Calculated properties

r2SCAN gives a (10-10) slab of Mn$_2$GeC in P6$_3$/mmc a surface energy of 1.35 J/m².
r2SCAN+U gives nickel titanium molybdenum oxide (NiTiMoO$_6$) in P-42$_1$m a volume of 10.6 Å³ per atom.
the RPA on a reaction (on r2SCAN's orbitals) predicts that CaPtH6 in F-43m (reaction: emptying_H2) has a mean energy to give off all its H2 by the RPA of 0.43 eV per molecule.
r2SCAN gives BaCr4O6 in P4/mmm a calculated band gap of 0.00 eV.
r2SCAN gives Be$_4$As$_2$Te in P4$_2$/nmc a volume of 17.0 Å³ per atom.
diffusion Monte Carlo on cohesion (with LDA's fixed nodes) gives Cs$_2$IF in P4/nmm a cohesive energy by diffusion Monte Carlo of 3.26 eV per atom.
r2SCAN gives copper gallium aluminum oxide (CuGaAl$_2$O$_5$) in P3m1 a density of 4.99 g/cm³, an energy above competing phases of 63 meV/atom and a cohesive energy of 5.58 eV/atom.
r2SCAN+rVV10 predicts that beryllium antimonide (BeSb$_2$) in R-3m has a volume of 27.4 Å³ per atom.
r2SCAN gives Ba6Si in P21/c a largest atomic moment of 0.22 μB, a magnetisation of 0.02 T and a size of the spin polarisation at Fermi level of 23 %.
r2SCAN gives a (212) slab of Fe$_7$Co$_3$Al$_{10}$ intermetallic in P2/m a work function of 4.74 eV.
r2SCAN gives strontium indium rhodium oxide (SrInRhO$_4$) in P2$_1$/m a density of 6.15 g/cm³, an energy above competing phases of 38 meV/atom and a cohesive energy of 4.88 eV/atom.
r2SCAN predicts that scandium nickel indium silicide (Sc$_4$Ni$_2$In$_3$Si) in P-62m has a net moment of 0.00 μB per atom.